At the PBEsol level, a (001) film of Au6Ag5In (about 12 Å thick ({110} on the underlying tetragonal axes)) (remark: doubtful) shows a mean density of states in a window of roughly ±0.2 eV centred on EF of 0.337 states/eV per atom. At the r2SCAN level, an antimony dopant on an iron site (Sb(Fe)) in βII-lithium iron orthosilicate (1-in-4 replacement) shows a lattice constant a of 6.489 Å, a unit-cell parameter b of 5.275 Å, a c-axis length of 4.938 Å, an avg. dopant–NN distance (4 neighbors) of 2.132 Å and a change in average atomic volume of 3.493 %. At the evGW0@r2SCAN level, In3AlGaSbAs4 [#8] shows a calculated electronic band gap of 0.73 eV. At the MEAM (force field) level, Mn6Fe6CoNi2 [#8] shows a G_VRH of 50.93 GPa, a VRH-averaged elastic modulus E of 138.4 GPa, a largest normal-mode wavenumber at the simulation cell's Brillouin-zone center of 254.0 cm^-1, an alloy formation enthalpy from the R3m parent compounds Mn2Fe2Ni and Mn2Fe2Co of 0.140 meV per atom, a Poisson's ratio (Voigt–Reuss–Hill average) of 0.358 and a longitudinal acoustic velocity (polycrystalline average) of 5.422 km s⁻¹. At the optB86b-vdW level, a neutral gold self-interstitial (Au(i)) in Ba2Pt3AuGa4 [#115] (30-atom supercell) shows a mean density of states in a window of roughly ±0.4 eV centred on EF of 0.493 states/eV per atom. According to r2SCAN+D3(BJ)-ATM, a neutral B vacancy (site 2 of 3) in ScAl2B3N6 [Cm] (36-atom cell, from the pure elements) has a formation energy of 4.28 eV. According to PBEsol, V substituting for Ti in TiTa2Nb5 [I4/mmm] (1 in 4) has a substitution energy of 0.10 eV. According to PET-OMat-S (machine-learned potential), NbNi2Si2 [#139] has a C44 of 89.92 GPa, a Poisson's ratio (Voigt–Reuss–Hill average) of 0.322, a longitudinal acoustic velocity (polycrystalline average) of 6.546 km s⁻¹, a transverse wave speed cT in a polycrystalline solid of 3.355 km s⁻¹ and a ΘD (elastic) of 476.0 K.